{"formula": "amorphous InGaZnO4 of low density (4.75 g/cm³)", "case": "In atom (neighbours O at 2.10, 2.13, 2.23 and 2.33 Å; nearest metal Ga at 2.91 Å; 1.97 Å from the defect) with the most spin in its sphere at an O vacancy (charge +1; the missing O was bonded to 2 In and 1 Ga; nearest metals Ga at 1.9 Å, In at 2.0 Å, In at 2.5 Å, Ga at 3.3 Å and In at 3.7 Å)", "xc": "LAK on r2SCAN geometries", "remark": "not checked against measurements; a learned potential made the glass; the isotropic part lacks core polarization; this form is never the stable one in HSE06", "A_iso(¹¹⁵In) [MHz]": 2359, "smallest-magnitude principal value of the ¹¹⁵In hyperfine tensor [MHz]": 2285, "A_mid(¹¹⁵In) (hyperfine principal value of intermediate magnitude) [MHz]": 2290, "principal ¹¹⁵In hyperfine coupling constant of greatest magnitude [MHz]": 2501}